Simulation summary

Calculations on the zirconium hafnium oxide ZrHf₂O (space group Cmmm, #65) with DFT (PBEsol) yield a mean density of states in a window of roughly ±0.4 eV centred on E_F of 0.482 states/eV per atom and a highest Γ-point phonon frequency of the simulation cell of 524.4 cm^-1. Calculations on intermetallic TiVWCo (space group Imm2, #44) with HSEsol yield a volume per atom of 13.2 Å3/atom. Calculations on Ca₂BrCl₇ (space group P1, #1) with r2SCAN meta-GGA yield a volume per atom of 27.4 Å3/atom. With LDA (VWN), we obtain for the titanium germanide Ti₂Ge (space group I4/mmm, #139) a mean density of states in a window of roughly ±0.2 eV centred on E_F of 0.710 states/eV per atom and an avg. Fermi velocity v_F of 2.209 10⁵ m/s. Calculations on intermetallic NiPtBi₂ (space group P3̄m1, #164) with r2SCAN meta-GGA yield a volume per atom of 21.1 Å3/atom. Calculations on FrRbLuInI6 (space group F-43m) with DFT (PBEsol) yield a volume per atom of 47.0 Å3/atom. With r2SCAN+SOC, we obtain for intermetallic SrMgCuGa (space group R3m, #160) a volume per atom of 24.4 Å3/atom. Calculations on the indium gallium aluminum nitride InGa₃Al₂N₆ (space group P3m1, #156) with r2SCAN meta-GGA yield a lowest q = 0 optical phonon frequency ν_opt (minus sign if imaginary) of 68.18 cm^-1, a Tr(κ_L)/3 at 300 K of 82.50 W/m-K, a lattice contribution to the thermal conductivity normal to the c axis at 300 K of 105.6 W/m-K and a Tr(κ_L)/3 at 300 K with zero isotopic mass variance of 86.58 W/m-K. Calculations on In₂Ga₂PAs₃ (space group R3m, #160) (at 2 GPa) with DFT-LDA yield a calculated E_gap of 0.00 eV. With r2SCAN meta-GGA, we obtain for the rubidium sodium lutetium fluoride Rb₂NaLuF₆ (space group I4/m, #87) a volume per atom of 16.8 Å3/atom. Calculations on the platinum nickel silicide PtNiSi₄ (space group R3̄m, #166) with PET-OMat-S (machine-learned potential) yield a bulk modulus K of 136 GPa. Calculations on Zr₃Ti₃MnCo₂Pd₃ (space group Cmm2, #35) with r2SCAN meta-GGA yield a D_calc of 8.091 g/cc, an average nearest-neighbor distance of 2.602 Å, an a of 4.195 Å, a b lattice parameter of 12.58 Å, a lattice parameter c of 7.071 Å and an average distance from Co to its 4 nearest neighbors of 2.481 Å. With r2SCAN+D4, we obtain for HgP2 (space group Pna21) an ε_∞ (isotropic average) of 11.65 and a long-wavelength refractive index n_∞ averaged over polarisation directions of 3.414. Calculations on Ag₂Al₂S₃O (space group Pc, #7) with HSE06 hybrid DFT yield a highest Γ-point phonon frequency of the simulation cell of 885.5 cm^-1 and an enthalpy of mixing ΔH_mix from the Pna21 end members AgAlO₂ and AgAlS₂ of 11.65 meV/atom. With evGW@r2SCAN, we obtain for the osmium ruthenium phosphide OsRuP₄ (space group P2/m, #10) a calculated minimum direct band gap of 1.260 eV. Calculations on SnVTe4 (space group P-6m2) with r2SCAN+rVV10 (remark: without LO-TO splitting) yield a highest-frequency Γ mode without LO–TO splitting of 287 cm^-1. Calculations on CsLaTl2I6 (space group R3) (on the lattice of RbLaTl2I6) with DFT (PBEsol) (remark: without LO-TO splitting) yield a highest-frequency Γ mode without LO–TO splitting of 131 cm^-1. Calculations on Cd₂PCl₂ (space group C2/m, #12) with r2SCAN+rVV10 (remark: doubtful: it includes the strain energy of another functional's geometry) yield a ΔH_f of -0.87 eV atom⁻¹. With Stillinger-Weber (force field), we obtain for Zn₃Se₂Te (space group Imm2, #44) a lowest q = 0 optical phonon frequency ν_opt (minus sign if imaginary) of 89.88 cm^-1. Calculations on the potassium lithium antimonide KLi₂Sb (space group Pmmn, #59) (on the lattice of KLi2As) with HSEsol yield a calculated minimum direct band gap of 1.481 eV. With MACE-MPA-0 (machine-learned potential), we obtain for intermetallic Cu₃Ir₄Ga₂ (space group P3̄m1, #164) a G_VRH of 62.09 GPa, a VRH-averaged elastic modulus E of 170.2 GPa, an elastic stiffness coefficient c11 of 347.5 GPa, an elastic stiffness coefficient c12 of 183.4 GPa, an elastic stiffness coefficient c13 of 145.2 GPa and an elastic stiffness coefficient c33 of 336.8 GPa. With PET-OMat-S (machine-learned potential), we obtain for ScPtCd (space group I4mm) a volume per atom of 19.0 Å3/atom. Calculations on trisodium nitride (space group Pm3̄m, #221) with MACE-MPA-0 (machine-learned potential) (remark: without LO-TO splitting) yield a highest-frequency Γ mode without LO–TO splitting of 373 cm^-1. Calculations on YBiS₂Se (space group P2/m, #10) with rev-vdW-DF2 (remark: doubtful) yield a m_e* of 0.31 mₑ.